## tantalum-doped P6₃mc ZnO with 2.08% substitution on the zinc sublattice (8.8×10²⁰ dopant atoms/cm³), periodic array of neutral dopants, at the undoped r2SCAN lattice, site symmetry 3m
r²SCAN results
remark: not checked against measurements
mean Ta nearest-neighbour bond length: 1.928 Å
distance from Ta to its closest neighboring atom: 1.887 Å
longest Ta nearest-neighbor bond length: 2.018 Å
Ta off-centering distance: 0.07 Å
avg. NN bond length of the replaced host atom (undoped): 1.973 Å
mean normal strain (εxx + εyy + εzz)/3 on freeing the cell: 0.474 %